According to r2SCAN+U, F7 Fe2 K3 (I4/mmm) has a net spin moment of 0.00 μ_B/atom.